{"compound": "Co2 Si2 Zr1", "space_group": "I4/mmm", "system": "neutral silicon-on-zirconium antisite defect (Si_Zr), 25-atom cell, from the pure elements", "method": "DFT-PBEsol", "formation energy [eV]": 4.37}
{"compound": "Pd1 Si1 Ti4", "space_group": "P-6m2", "method": "PW91", "density of states N(E) averaged over approximately E_F ± 0.2 eV [states/eV per atom]": 0.935}
{"compound": "C2 Nb4 P1 S1", "space_group": "P-6m2", "system": "neutral sulfur-site vacancy (V_S), under +2.4% of biaxial strain in the (0001) plane, 32-atom cell, from the pure elements", "method": "DFT-r2SCAN", "remark": "doubtful: it includes the strain energy of another functional's geometry", "formation energy [eV]": 2.66}
{"compound": "alpha-gallium(III) oxide (0001) surface", "system": "9.0 Å film", "method": "DFT-PBEsol", "E_vac − E_VBM [eV]": 6.95}
{"compound": "HfTiZr2O8", "space_group": "I-42m", "system": "neutral O interstitial, 24-atom cell, from the pure elements", "method": "LAK", "remark": "doubtful: it includes the strain energy of another functional's geometry", "formation energy [eV]": 2.27}
{"compound": "zinc-blende beryllium telluride (1 1 0) surface", "system": "11.9 Å film", "method": "DFT-PBE", "E_vac − E_VBM [eV]": 5.22}
{"compound": "Co2NiSi6", "space_group": "C2/m", "system": "Zn substituting for Si (next to 4 Co), 1 in 24", "method": "DFT-PBEsol", "density of states N(E) averaged over approximately E_F ± 0.4 eV [states/eV per atom]": 0.294}
{"compound": "InAlPSb", "space_group": "R3m", "system": "(11-20) surface, 8.6 Å film", "method": "HSE06@PBE", "calculated direct gap E_g,dir [eV]": 1.725}
{"compound": "ordered InTe₀.₅S₀.₅", "space_group": "P3m1", "method": "DFT-HSE06", "calculated electronic band gap [eV]": 0.53}
{"compound": "caesium hexafluorobromate (11-20) surface", "space_group": "R-3", "system": "11.9 Å film", "method": "HSE06@PBE", "electron affinity [eV]": 3.94}
{"compound": "CdCl2-type cadmium(II) bromide", "system": "2D sheet, 2 layers", "method": "MS2", "E_vac − E_VBM [eV]": 7.46}
{"compound": "Ga3 Zr1 (1 0 0) surface", "space_group": "I4/mmm", "system": "3.9 Å film", "method": "DFT-PBE", "density of states N(E) averaged over approximately E_F ± 0.2 eV [states/eV per atom]": 0.719}
{"compound": "Nb1 W1", "space_group": "Pm", "method": "PET-OMat-S (machine-learned potential)", "volume per atom [Å³/atom]": 17.1}
{"compound": "orthorhombic bismuth(III) selenide (1 0 0) surface", "space_group": "Pnma", "system": "17.5 Å film", "method": "DFT-PBE", "E_vac − E_VBM [eV]": 5.35}
{"compound": "Cl2 I1 Li3 (1 1 0) surface", "space_group": "I4/mmm", "system": "11.0 Å film", "method": "DFT-r2SCAN", "extent of the slab's atomic coordinates along the surface normal [angstrom]": 9.218}
{"compound": "C1 Ge1 Si2", "space_group": "P-4m2", "system": "gallium atom occupying a silicon lattice site (Ga_Si), 25% Ga", "method": "GFN1-xTB (tight binding)", "density of states N(E) averaged over approximately E_F ± 0.4 eV [states/eV per atom]": 0.158}